First-principles data

When a Ga atom (neighbours O at 1.89, 1.90, 1.98 and 2.08 Å; H at 1.69 Å; nearest metal Ga at 3.09 Å; 1.69 Å from the defect) at an O vacancy holding two H (charge +2; as one H on metal and a hydroxyl; the missing O was bonded to 1 In and 2 Ga; nearest metals Ga at 1.9 Å, Ga at 2.1 Å, In at 2.3 Å, Zn at 2.9 Å and Zn at 3.1 Å) in am-InGaZnO4 is calculated with LAK ΔSCF on r2SCAN geometries (remark: not checked against measurements; a learned potential made the glass; includes a lasting rearrangement of the glass; without the cell's charged background, about 0.2 eV higher per unit of positive charge), the Ga 2p core-level binding energy shift relative to the Ga average in the defect-free film is 0.40 eV.

We ran HSE06 ΔSCF on r2SCAN geometries on a Ga atom (with a share of the trapped electrons; neighbours O at 1.91, 2.03, 2.05 and 2.11 Å; nearest metal Ga at 2.41 Å; 4.09 Å from the defect) at interstitial H (charge -1; as a hydroxyl; nearest metals Ga at 2.5 Å, Ga at 2.6 Å, Ga at 2.6 Å, Ga at 2.7 Å and Ga at 3.0 Å) in amorphous Ga2O3 (remark: not checked against measurements; a learned potential made the glass; metals trap two of the electrons, and in HSE06 such forms are almost never as stable as charge +1; without the cell's charged background, about 0.2 eV higher per unit of positive charge) and found that its Ga 2p core-level binding energy shift relative to the Ga average in the defect-free film is -0.43 eV.

We ran HSE06 ΔSCF on r2SCAN geometries on a Ga atom (with a share of the trapped electrons; neighbours O at 1.87, 1.88 and 1.97 Å; nearest metal Ga at 2.47 Å; 1.71 Å from the defect) at an O vacancy (charge 0; the missing O was bonded to 3 Ga; nearest metals Ga at 1.4 Å, Ga at 1.7 Å, Ga at 2.1 Å, Ga at 3.5 Å and Ga at 3.5 Å) in amorphous In-Ga-Zn oxide (In:Ga:Zn = 1:3:2) (remark: not checked against measurements; a learned potential made the glass) and found that its Ga 2p core-level binding energy shift relative to the Ga average in the defect-free film is -0.63 eV.

We ran LAK ΔSCF on r2SCAN geometries on a Ga atom (with a share of the trapped electrons; neighbours O at 1.94, 2.01 and 2.05 Å; nearest metal In at 2.68 Å; 1.8 Å from the defect) at an O vacancy holding one H (charge -1; as H on metal; the missing O was bonded to 1 In and 2 Ga; nearest metals Ga at 1.8 Å, Ga at 1.8 Å, In at 2.1 Å, Ga at 3.6 Å and Ga at 3.6 Å) in amorphous InGaZnO_x (In/Ga/Zn molar ratio 2/3/1) (remark: not checked against measurements; a learned potential made the glass; it may ionize in a larger cell; metals trap two of the electrons, and in HSE06 such forms are almost never as stable as charge +1; without the cell's charged background, about 0.2 eV higher per unit of positive charge) and found that its Ga 2p core-level binding energy shift relative to the Ga average in the defect-free film is -0.53 eV.

We ran HSE06 ΔSCF on r2SCAN geometries on B on Ga's site next to a vacancy of N in wurtzite GaN (space group P63mc) (charge +1, atom: Ga with 3 N at 1.95 to 1.96 Å, 1.8 Å from the defect) (remark: such values missed their lab check, which had only other elements) and found that its EB(Ga 2p) − EB(Ga 2p, perfect crystal) is 0.44 eV.

When the V_As defect in zinc-blende GaAs (space group F-43m) (charge -1, atom: Ga with 4 As at 2.44 to 2.47 Å, 4.8 Å from the defect) is calculated with PBEsol ΔSCF on r2SCAN geometries (remark: such values missed their lab check, which had only other elements; one k-point can split like atoms by about 0.3 eV), the EB(Ga 2p) − EB(Ga 2p, perfect crystal) is -0.30 eV.

When a Ga atom (neighbours O at 1.81, 1.82, 1.83 and 1.93 Å; nearest metal Ga at 3.05 Å; 2.53 Å from the defect) at interstitial H (charge +1; as a hydroxyl; nearest metals Ga at 2.5 Å, In at 2.7 Å, Ga at 2.9 Å, Ga at 3.2 Å and In at 3.2 Å) in amorphous In-Ga-O with In:Ga = 3:1 is calculated with r2SCAN ΔSCF (remark: not checked against measurements; a learned potential made the glass; without the cell's charged background, about 0.2 eV higher per unit of positive charge), the Ga 2p core-level binding energy shift relative to the Ga average in the defect-free film is 0.22 eV.

When a Ga atom (with a share of the trapped electrons; neighbours O at 1.89, 1.94 and 1.95 Å; nearest metal In at 2.81 Å; 1.81 Å from the defect) at an O vacancy holding one H (charge -1; as H on metal; the missing O was bonded to 1 In, 2 Ga and 1 Zn; nearest metals Ga at 1.8 Å, In at 2.0 Å, In at 2.2 Å, Zn at 2.5 Å and In at 3.2 Å) in amorphous InGaZnO_x (In/Ga/Zn molar ratio 1/2/1) is calculated with HSE06 ΔSCF on r2SCAN geometries (remark: not checked against measurements; a learned potential made the glass; the structure isn't a minimum in HSE06; metals trap two of the electrons, and in HSE06 such forms are almost never as stable as charge +1; without the cell's charged background, about 0.2 eV higher per unit of positive charge), the Ga 2p core-level binding energy shift relative to the Ga average in the defect-free film is -0.87 eV.

When a Ga atom (with a share of the trapped electrons; neighbours O at 1.82, 1.86 and 1.91 Å; nearest metal In at 2.71 Å; 1.48 Å from the defect) at an O vacancy (charge 0; the missing O was bonded to 1 In, 1 Ga and 2 Zn; nearest metals Ga at 1.5 Å, In at 2.0 Å, Zn at 2.1 Å, Zn at 2.8 Å and Zn at 2.9 Å) in amorphous InGaZnO_x (In/Ga/Zn molar ratio 5/1/6) is calculated with LAK ΔSCF on r2SCAN geometries (remark: not checked against measurements; a learned potential made the glass), the Ga 2p core-level binding energy shift relative to the Ga average in the defect-free film is -0.61 eV.